Simulation summary

Compound  Symmetry  Theory  Result
CaNi2(PO4)2  C2/c  r2SCAN+U  avg. Bader vol. (Ca) 11.9 Å3; avg. Bader vol. (Ni) 9.9 Å3; avg. Bader vol. (P) 2.8 Å3; avg. Bader vol. (O) 14.5 Å3
monoclinic VNp₂Cs₂Se₆  C2/m  r2SCAN+rVV10  avg. Bader vol. (Cs) 37.9 Å3; avg. Bader vol. (Np) 20.4 Å3; avg. Bader vol. (V) 12.4 Å3; avg. Bader vol. (Se) 35.5 Å3
Li2FeRh3O8  R-3m  r2SCAN+U  avg. Bader vol. (Li) 3.4 Å3; avg. Bader vol. (Fe) 7.6 Å3; avg. Bader vol. (Rh) 11.2 Å3; avg. Bader vol. (O) 13.0 Å3
monoclinic Zn₄Ag₂Ca₃  C2/m  DFT (r2SCAN)  avg. Bader vol. (Ca) 15.9 Å3; avg. Bader vol. (Ag) 28.9 Å3; avg. Bader vol. (Zn) 23.6 Å3
trigonal NiZn₂Rb₃F₉  P3̄m1  r2SCAN+U  avg. Bader vol. (Rb) 21.3 Å3; avg. Bader vol. (Zn) 8.6 Å3; avg. Bader vol. (Ni) 8.8 Å3; avg. Bader vol. (F) 12.9 Å3
tetragonal AlAgBa₄  P4/mmm  r2SCAN+rVV10  avg. Bader vol. (Ba) 42.3 Å3; avg. Bader vol. (Ag) 45.4 Å3; avg. Bader vol. (Al) 48.4 Å3
monoclinic Ti₂ScS₄  C2/m  DFT (r2SCAN)  avg. Bader vol. (Sc) 10.2 Å3; avg. Bader vol. (Ti) 9.7 Å3; avg. Bader vol. (S) 24.8 Å3
tetragonal SnV₇  I4/mmm  DFT (r2SCAN)  avg. Bader vol. (V) 13.3 Å3; avg. Bader vol. (Sn) 22.6 Å3
Sr5AgAu  P21/m  DFT (r2SCAN)  avg. Bader vol. (Sr) 34.5 Å3; avg. Bader vol. (Ag) 58.3 Å3; avg. Bader vol. (Au) 60.5 Å3
triclinic C₁₂H₁₂BiCl₃N₂  P1̄  r2SCAN+rVV10  avg. Bader vol. (N) 15.1 Å3; avg. Bader vol. (H) 6.3 Å3; avg. Bader vol. (C) 10.6 Å3; avg. Bader vol. (Bi) 20.5 Å3; avg. Bader vol. (Cl) 34.2 Å3
orthorhombic Ge₄Se₃S  Pmn2₁  DFT (r2SCAN)  avg. Bader vol. (Ge) 19.1 Å3; avg. Bader vol. (Se) 27.6 Å3; avg. Bader vol. (S) 25.6 Å3
tetragonal Ni₂LaSbAs  P4/nmm  DFT (r2SCAN)  avg. Bader vol. (La) 21.2 Å3; avg. Bader vol. (Ni) 14.3 Å3; avg. Bader vol. (Sb) 24.6 Å3; avg. Bader vol. (As) 19.2 Å3